First-principles data

With r2SCAN molecular dynamics, we obtain for the recoil ejection of N from the surface of bare θ-TaN(0001), ending in Ta (T = 0 K, cell area A = 0.89 nm², E_recoil = 11.13 eV, outward and ⊥ surface, N bound to 6 substrate Ta atoms, height −1.47 Å relative to the topmost atom, single trajectory) a pull-back force on N at 4.48 fs of 7.18 eV/Å, a pull-back force on N at 9.9 fs of 6.23 eV/Å, a pull-back force on N at 15.7 fs of -3.18 eV/Å, a pull-back force on N at 21.99 fs of -4.85 eV/Å, a pull-back force on N at 26.33 fs of 1.17 eV/Å and a pull-back force on N at 31.66 fs of 5.32 eV/Å.
Calculations on H_i-Si_Hf in HfZrO4 (HZO) (Pc) (polar orthorhombic phase, Hf and Zr in alternate (001) planes, charge 0, spin 1/2, about C1 symmetry, nucleus: O with 1 Si at 1.64 Å, 1 Hf at 2.21 Å and 1 Zr at 2.22 Å, 1.64 Å from the atom with the most spin) with hybrid DFT (HSE06) (remark: this charge is never the stable one; the sign means little, as η is near 1) yield a ¹⁷O NQCC of -2.94 MHz and an EFG asymmetry parameter η of 0.97.
Calculations on the point defect Cr_Si in sinoite (disilicon dinitride oxide) (charge 0, spin 1, about C1 symmetry, nucleus: Si with 1 O at 1.62 Å and 3 N at 1.71 to 1.73 Å, 2.98 Å from the atom with the most spin, mean of 3 alike) with hybrid DFT (HSE06) (remark: the isotropic part lacks core polarization) yield an eigenvalue of A(²⁹Si) closest to zero of -8.78 MHz, an intermediate-magnitude principal value of the ²⁹Si hyperfine tensor of -9.02 MHz and a largest-magnitude principal value of the ²⁹Si hyperfine tensor of -11.9 MHz.
With HSE06 on r2SCAN+rVV10 geometries, we obtain for Ga+Y co-substituted rocksalt AlN (cation-site fractions: 8.33% Ga, 8.33% Y) (fully relaxed Al40Ga4Y4N48 supercell, one special quasi-random structure) (remark: not checked against measurements) a VBM position with the wurtzite VBM as zero, anion-aligned of 0.60 eV and a ΔE_c relative to wurtzite (anion-aligned) of 0.15 eV.
Calculations on a Ga atom (bonded to 5 O at 1.84 to 2.06 Å) in amorphous In-Ga oxide (In:Ga = 2:1) (defect-free, quenched sample 6) with r2SCAN with semicore states (remark: such values missed their lab check; a learned potential made the glass) yield a C_Q(⁷¹Ga) of 14.4 MHz.
Calculations on the aqueous oxidation of the Si-H bond of Si(OH)-H on an edge of a ten-atom cage cut from silicon and capped with H, as on a (100) face (a cluster model of silicon) by H2O2 with NH3 (3 further explicit waters, etchant at 1 mol/L, its parts already together, multistep oxidation) with ωB97M-V/C-PCM//B3LYP-D4 (remark: this method missed its lab check; probably too high, as this functional overestimates saddles with a long O-O bond) yield a Gibbs energy at 25 °C of the second activated complex (formation of H–O, scission of Si–H and O–O, transfer of hydrogen) taking the separated reactants as zero of 83.1 kJ/mol.
Calculations on the reaction Hf(N(CH3)2)4(NH2)* → Hf(HN(CH3)2)(N(CH3)2)3(NH)* on Hf/N-terminated HfN(100) with harmonic transition-state theory on optB88-vdW//rev-vdW-DF2 (remark: the same calculation in rev-vdW-DF2 missed its lab check on barriers) yield a log10 of the forward rate constant in s⁻¹ at 200 °C of 0.6, a log10 of the forward rate constant in s⁻¹ at 300 °C of 2.6, a log10 of the forward rate constant in s⁻¹ at 400 °C of 4.0 and a lg(k_rev/s⁻¹) at 300 °C of 3.6.
With DLPNO-CCSD(T)/CBS//B3LYP-D4 plus ωB97M-V/SMD solvation, we obtain for In-P bond breaking by HCl(aq) in InP modeled as an In(OH)2(H2O)-PH2 cluster (3 additional explicit water molecules, 1 M preassociated etchant, incoming ligand binds to the metal first) (remark: this method missed its lab check; includes the metal's uptake of water; the metal may hold too few waters) a Gibbs energy change ΔG for forming the prereaction complex from the separated reactants at 25 °C of -53.0 kJ/mol and a Gibbs free energy of the first transition state (In-Cl bond formation and In-O bond cleavage) relative to the separated reactants at 25 °C of -36.5 kJ/mol.